First-principles data

In-site-doped InAs (F-43m) with 5.6×10²⁰ Mn atoms per cm³ (3.12% of that sublattice) (periodic array of neutral dopants, at the undoped r2SCAN+rVV10 lattice, no spin-orbit coupling) was studied in r²SCAN (remark: not checked against measurements), where its Mn character at the bottom of the conduction band equals 0.7 % and its spin splitting at the bottom of the conduction band (E_minority − E_majority) equals 0.025 eV.